DFT results

## Sr2ZrSiO6 (Fm-3m)
r²SCAN results
bulk modulus K: 198 GPa